Computed values

* near-interface O vacancy with 2 N substituted for 2 O beside it, for amorphous HfO2 on amorphous In2O3, z = 0.6 Å into amorphous In2O3, with z = 0 at interface 1: HISS (remark: one site in one model; one charge is only metastable; includes a wider rearrangement of the stack; the same calculation in HSE06 missed its lab check) transition level above valence band of amorphous In2O3 (0/-1) 4.83 eV, transition level above valence band of amorphous In2O3 (0/-2) 4.18 eV